Computed values

surface reaction Al(CH₃)₂Cl* → Al(CH₃)₂* + Cl* over η2-CuAl(001) (Al/Cu termination, b < c < a setting) by rev-vdW-DF2 => transition-state Al–Cl bond length for the bond being broken 3.79 Å, modulus of the imaginary harmonic frequency of the transition structure on a rigid slab 33 cm⁻¹, net Bader charge of the adsorbate at the transition state -0.45 e, zero-point vibrational energy correction to the forward reaction barrier -0.02 eV
ordered Mg₀.₅Zn₀.₅O in Pmc2₁, platinum on the zinc site, an ordered alloy by DD-RSH-CAM => highest stable charge q 3 e, lowest thermodynamically stable charge state -2 e
polar orthorhombic Pca21 phase of HfO₂ codoped with nitrogen on 3.12% and fluorine on 3.12% of the anion sites, stress-free, Hf32O60N2F2 cell, uniform polarization reversal with oxygen crossing the cation planes, through Pbcm by HSE06 on r2SCAN+rVV10 geometries => calculated band gap E_g (at the transition state) 5.33 eV
SnS-type monolayer of Si₂SSe (Si and S above, Si and Se below), in a form with the polar displacement along the diagonal, on its own relaxed lattice by PBEsol (remark: not checked against measurements; the gap closes away from the polar form, so it's sensitive to the k-mesh; the gap closes, so it's sensitive to the k-mesh) => energy referenced to the polar state 36.83 meV per 4-atom cell
CH₃C(CH₂)CH₃/NiAl(100) (Al-terminated) by rev-vdW-DF2 => smallest bond length between C of the adsorbate and Al of the surface 2.02 Å, maximum C–C bond distance in the adsorbate 1.56 Å
NiAl₃ in Pnma, cementite-type structure, axes c < a < b, in shear on (110) along [001], other stresses relaxed by r2SCAN => relative change in shear-plane spacing at 1.4% shear strain 0.0 %, relative change in shear-plane spacing at 3.5% shear strain 0.1 %, relative change in shear-plane spacing at 7% shear strain 0.4 %, relative change in shear-plane spacing at 8.8% shear strain 0.5 %, relative change in shear-plane spacing at 10.5% shear strain 0.8 %, relative change in shear-plane spacing at 12.2% shear strain 0.9 %
cleavage of the Ga–N bond by aqueous HF₂⁻ in the Ga(NH₂)₂(NH₃)-NHGa(NH₂)₂(NH₃) cluster model of GaN, 3 further explicit waters, etchant at 1 mol/L, a path on which the metal first binds the new group by r2SCAN-D4/SMD//B3LYP-D4 (remark: this method missed its lab check; includes the metal's uptake of water; the metal may hold too few waters; forms with a further bridge, which can be much lower, were left out) => G(reactant complex) − G(separated reactants) at 25 °C -128.9 kJ mol⁻¹, ΔG_TS1 relative to the sum of the isolated reactants (Ga–F bond making, T = 25 °C) -92.1 kJ mol⁻¹, ΔG of the intermediate vs. separated reactants (bond intact, new ligand other than H2O on the metal, 25 °C) -113.7 kJ mol⁻¹, Gibbs free energy of TS2 (Ga–N bond cleavage) relative to the separated reactants at 25 °C -75.9 kJ mol⁻¹, G(product complex) − G(separated reactants) at 25 °C -119.9 kJ mol⁻¹
P migration along the hcp Ru (101̄1)[12̄10] symmetric tilt GB by r2SCAN (remark: this method missed its lab check) => energy difference between substitutional P and the most stable state of P there 0.00 eV, energy difference between the substitutional P–vacancy pair on Ru sites and the most stable state of P there 1.65 eV, energy penalty for P as an interstitial or interstitialcy relative to its most stable state there 1.97 eV
tetragonal perovskite BaTiO₃, iridium on the titanium site by HSE06 (remark: the perfect host is probably unstable at 0 K; spin-orbit coupling matters here, and is left out; less sure for a partly filled d or f shell; a charge may not be stable; the host's gap is unsure) => triple donor level (3+/2+) above E_v 0.26 eV, triple donor level (3+/2+) below E_c 3.09 eV, donor level (+/0) above E_v 1.66 eV, donor level (+/0) below E_c 1.69 eV, acceptor level (0/-) above E_v 1.71 eV, acceptor level (0/-) below E_c 1.64 eV
monoclinic HfO2 in P21/c, F on O's site next to Sr on Hf's site, charge 0, spin 1/2, on the O site with 3 Hf at a mean 2.08 Å, about C1 symmetry, nucleus: Sr with 1 F at 2.30 Å and 6 O at 2.31 to 2.47 Å, part of the defect, 2.37 Å from the atom with the most spin by DD-PBE0 on HSE06 geometries (remark: this charge is never the stable one) => N↑ − N↓ in the atom's Voronoi cell 0.018 electrons
wurtzite BeO in P63mc, W on Be's site by r2SCAN (remark: the spin is unsure) => no. of unpaired electrons for defect charge -3 1, local magnetic moment on the W atom in charge state +3, within its PAW sphere 0.82 μ_B, local magnetic moment on the W atom in charge state +2, within its PAW sphere 1.66 μ_B, local magnetic moment on the W atom in charge state -1, within its PAW sphere 0.74 μ_B, local magnetic moment on the W atom in charge state -3, within its PAW sphere 0.58 μ_B
α-Al₂O₃, calcium on the aluminum site paired with chlorine on the oxygen site, charge +1, spin 1/2, about C1 symmetry, nucleus: Al with 6 O at 1.78 to 2.22 Å, 2.22 Å from the atom with the most spin by r2SCAN on HSE06 geometries => ²⁷Al nuclear quadrupole coupling constant (NQCC) -7.53 MHz, N↑ − N↓ in the atom's Voronoi cell -0.005 electrons
pristine Au(111), Cl atom (in ClH2Si; bonded to Si) of the adsorbed product of the step SiH2Cl2 → SiH2Cl* + Cl*, coverage 0.86 per nm² by RPBE ΔSCF on r2SCAN+rVV10 geometries (remark: its lab check passed, but had no case like this; the real surface's full reconstruction is left out; the product may have lower forms) => E_B(Cl 2p3/2) (E_F = 0, calibrated to one experimental line) 198.77 eV
MgO in Fm-3m, vacancy of Mg, net spin 2 μB at charge 0 and 1 μB at charge -1 by HISS (remark: the carrier changes its orbital on the way; such barriers missed their lab check, and real ones can be far lower) => activation barrier for capture of a hole at charge -1, Marcus model 0.01 eV
Ni(CH₂CHCH₂)₂* → Ni(CH₂CHCH₂)(CH₂CCH₂)* + H* on the Si-terminated NiSi₂(111) surface with 5.2 CH₂CHCH₂/nm² preadsorbed, 1.15 nm² cell by rev-vdW-DF2 (remark: this method missed its lab check on clean surfaces' barriers; the layer has a lower arrangement that the search missed; the surface itself rearranges; the search may have missed a lower arrangement of the layer; it binds differently on the clean surface) => difference in gas-referenced transition-state energy between the covered and clean surfaces (covered − clean) 3.43 eV
galena (PbS) in Fm-3m, H on S's site by r2SCAN+rVV10 with HSE06 band edges (remark: a further charge may be stable; this method missed its lab check) => highest stable charge q 1 e, lowest thermodynamically stable charge state 0.00 e
gas-phase dissociative ionization e⁻ + IrCp(vtms) → Ir(vtms)⁺ (rearranged) + Cp + 2 e⁻, vtms: vinyltrimethylsilane by r2SCAN-D4//ωB97X-D3(BJ) (remark: not checked against measurements) => minimum energy thermochemically required for the reaction at 0 K 9.84 eV
an As vacancy near the interface of Al2O3 on In-terminated InAs(001), 8.2 Å into the InAs from interface 2, the lower cation-terminated (001) face of InAs against Al2O3, at a site bonded to 4 In by HSE06 (remark: one site in one model; one charge is only metastable; this method missed its lab check) => thermodynamic charge-state transition energy (+1/-1) measured from the valence band top of amorphous Al₂O₃ 2.43 eV, trap level (+1/-1) below E_C of a-Al₂O₃ 3.01 eV, thermodynamic charge-state transition energy (0/-1) from the valence band top of InAs 0.53 eV, (0/-1) charge transition level below the CBM of InAs -0.28 eV, thermodynamic charge-state transition energy (0/-1) measured from the valence band top of amorphous Al₂O₃ 2.32 eV, trap level (0/-1) below E_C of a-Al₂O₃ 3.11 eV
amorphous Ga-Zn oxide (Ga:Zn = 1:5), O atom (bonded to 4 Zn; 3.47 Å from the defect) at interstitial H (charge -1; as H on metal; nearest metals Zn at 1.7 Å, Zn at 1.7 Å, Ga at 2.9 Å, Zn at 3.2 Å and Zn at 3.2 Å) by LAK on r2SCAN geometries (remark: such values missed their lab check; a learned potential made the glass; usually not the lowest form at this charge) => C_Q (e²qQ/h) of ¹⁷O -1.62 MHz
ZnInGaO₄ in R3m, gadolinium on the indium site, ordered model, neutral, 1e20 defects/cm³ by HSE06 (partly with r2SCAN force constants) + T-matrix and Boltzmann transport (remark: the same calculation in r2SCAN missed its lab check; the real, disordered material conducts heat much less well) => average phonon-defect relaxation rate 1/τ at 0.5 THz, mass mismatch only 0.0021 ns⁻¹, average phonon-defect relaxation rate 1/τ at 1 THz, mass mismatch only 0.036 ns⁻¹, average phonon-defect relaxation rate 1/τ at 1.5 THz, mass mismatch only 0.23 ns⁻¹, average phonon-defect relaxation rate 1/τ at 2 THz, mass mismatch only 1.0 ns⁻¹, average phonon-defect relaxation rate 1/τ at 3 THz, mass mismatch only 11 ns⁻¹, average phonon-defect relaxation rate 1/τ at 4 THz, mass mismatch only 15 ns⁻¹
β-Si3N4 in P63/m, C on Si's site next to Ge on Si's site, charge -1, spin 1/2, about C1 symmetry, nucleus: Si with 4 N at 1.72 to 1.74 Å, 2.49 Å from the atom with the most spin by r2SCAN on HSE06 geometries => N↑ − N↓ in the atom's Voronoi cell 0.033 electrons
Si(111), with one H on each top Si atom, surface Si atom (bonded to H and 3 Si; 0.8 Å below the adsorbate-free surface's top heavy atom) beside reacted Br2 (split into 2 × Br (on Si)), coverage 0.87 per nm² by r2SCAN+rVV10 (remark: other products may be lower) => length of the Si–H bond 1.49 Å, length of the shortest silicon–silicon bond 2.32 Å, largest bond length d(Si–Si) 2.33 Å
diffusion of the interstitial Cu in bulk rock-salt ZrN by r2SCAN (remark: not checked against measurements) => barrier to migration 0.76 eV
Si2CN4 in Aea2, Ti on C's site by r2SCAN (remark: the spin is unsure) => no. of unpaired electrons for defect charge -4 0.0, local magnetic moment on the Ti atom in charge state +1, within its PAW sphere -0.20 μ_B, local magnetic moment on the Ti atom in charge state -1, within its PAW sphere 0.08 μ_B, local magnetic moment on the Ti atom in charge state -3, within its PAW sphere 0.70 μ_B